Simulation summary

compound	symmetry	system	method	remark	result	expt.
Na2ZnSi2O6	Fdd2	-	r2SCAN meta-GGA	-	net magnetic moment 0.0 μB/atom	-
potassium platinum fluoride (K2PtF4)	C2/m	-	HSE06 hybrid DFT	-	computed band gap 4.9 eV	-
Er-Ga-Al compound ErGa2Al2	I4/mmm	(103) face	RPBE	-	adsorption energy of H by RPBE 0.07 eV; adsorption energy of N by RPBE -0.17 eV; adsorption energy of H less that of N by RPBE 0.24 eV	-
Cs2LiScBr6	P-6m2	-	HSE06 hybrid DFT	-	computed least direct gap 3.21 eV	-
Ba3PtO	Cmcm	(021) surface	r2SCAN+rVV10	-	surface energy 0.4 J/m2	-
monoclinic lithium metavanadate	C2/c	-	r2SCAN meta-GGA	-	net magnetic moment 0.0 μB/atom	-
Ru4SiP	Pmc21	-	r2SCAN meta-GGA	-	net magnetic moment 0.2 μB/atom	-
sodium lutetium oxide (NaLuO2)	R-3m	-	r2SCAN meta-GGA	-	formation energy -3.0 eV/atom	-
Ba4ZnN3F(110) surface	I4mm	-	HSE06, with the vacuum from r2SCAN+rVV10	-	ionisation energy by HSE06 2.47 eV; electron affinity by HSE06 1.51 eV	-
MgTeO3	R-3	-	HSE06+D3	-	computed band gap 4.6 eV	-
Sn4As3	R-3m	(0001) surface	r2SCAN+rVV10	-	work function 4.6 eV	-
LiIr3	P-6m2	-	DFT (PBE)	-	formation energy 0.0 eV/atom	-
TeSeI2	R3m	-	optB86b-vdW	-	net magnetic moment 0.0 μB/atom	-
Rh6AuGe3As	P-6m2	-	r2SCAN meta-GGA	-	net magnetic moment 0.0 μB/atom	-
Pr-Ni-In compound PrNi4In	F-43m	-	r2SCAN meta-GGA	4f moments left out	net magnetic moment 0.0 μB/atom	-
Cs-Hg compound CsHg	R-3m	-	r2SCAN+rVV10	-	density 5.05 g/cm³; cohesive energy 0.99 eV/atom; states at Fermi level 0.586 per eV per atom	CsHg (KHg type, triclinic, P-1): density 5.91 g/cm³
ThTeF2	Pmmn	-	HSE06 hybrid DFT	-	computed band gap 2.1 eV	-
tungsten nickel boride (W2NiB2)	Immm	(010) face, without spin polarization	r2SCAN meta-GGA	-	surface energy 3.3 J/m2	-
Lu-Pd compound Lu5Pd4	I4/mmm	-	r2SCAN meta-GGA	-	net magnetic moment 0.0 μB/atom	-
Pt-Sn compound Pt3Sn	I4/mmm	-	r2SCAN meta-GGA	-	computed band gap 0.0 eV	-
TiNbRe2	Fm-3m	-	r2SCAN meta-GGA	-	net magnetic moment 0.0 μB/atom	-
lithium metaborate (LiBO2)	I-42d	-	r2SCAN meta-GGA	-	density 2.90 g/cm³; energy above competing phases -25 meV/atom; cohesive energy 5.92 eV/atom	LiBO2 (phase not stated): density 2.18 g/cm³ (298 K, monoclinic)
Ca3La8N9H2(401) surface	C2/m	-	r2SCAN+rVV10	-	work function 2.2 eV	-
WS2, doped with 10^20.38 cm⁻³ Nb, grown at 900 °C with anion share 0.75	-	-	r2SCAN	in holes, at the solubility limit	log10 of the doping limit per cm³ 20.71	-